Simulation summary

According to PBEsol, ScAg3As2O8 (C2/m) (+2.4% biaxial strain in the (100) plane, other dimensions held) has a calculated minimum vertical band gap of 0.972 eV.